Computed values

| crystal | space group | method | theoretical minimum direct band gap [eV] |
|---|---|---|---|
| SiGe | Cm | optB88-vdW | 0.920 |
| CdAs2O6 | P-31m | HSE06+D3(BJ) | 4.383 |